Al₂Li₂O₆Si in C222 was studied in HSE06, where its theoretical band-gap energy equals 6.41 eV. The (101̄0) surface of C₄Ga₄Ge in P6₃mc was studied in r2SCAN+rVV10, where its semilocal ionization energy equals 4.28 eV and its semilocal EA equals 3.31 eV.